Calculated properties

Ga2MoS2 in No. 194 by vdW-DF-cx => ΔE_f -0.46 eV atom⁻¹
Ti12Ir2PtSi in Fm-3 by r2SCAN meta-GGA => ΔE_f -0.60 eV atom⁻¹
ordered Mg0.2Zn0.8Se in No. 156 by HSE06 hybrid DFT => ΔE_f -0.97 eV atom⁻¹
O3-LiCrO2 by r²SCAN+U => ΔE_f -2.41 eV atom⁻¹
ordered CuSe0.5S0.5 in No. 115 by r2SCAN meta-GGA => ΔE_f -0.24 eV atom⁻¹
Zr2Nb5In in No. 123 by r2SCAN meta-GGA => ΔE_f -0.10 eV atom⁻¹
Rb3TlRe4Se10 in No. 146 by r²SCAN+rVV10 => ΔE_f -0.71 eV atom⁻¹
IrBe2 in No. 70 by r²SCAN+rVV10 => ΔE_f -0.48 eV atom⁻¹
Sr4TiTa3O12 in P4/mmm by r2SCAN meta-GGA => ΔE_f -3.24 eV atom⁻¹
LiPdPtSb in No. 129 by r2SCAN meta-GGA => ΔE_f -0.56 eV atom⁻¹
CdZnSn2Sb4 in No. 82 by r²SCAN+rVV10 => ΔE_f -0.06 eV atom⁻¹
Cs3KHf2O6 in No. 11 by r2SCAN meta-GGA => ΔE_f -2.69 eV atom⁻¹